First-principles data

compound, symmetry, system, theory, result
Cu2Pd7, C2/m, -, DFT-r2SCAN, a 11.57 angstrom; b-axis length 3.843 angstrom; lattice constant c 6.065 angstrom; mass per unit volume 11.31 g cm⁻³; average distance from each atom to its closest neighbor 2.658 angstrom; conventional unit-cell parameter β 108.4 degrees
Zr3O, P6_322, "substitutional Nb on the Zr site, 1 in 18", DFT-r2SCAN, a 5.630 angstrom; lattice constant c 5.185 angstrom; mean distance between the dopant and its 2 nearest neighbours 2.227 angstrom; lattice volume change on a per-atom basis -1.060 %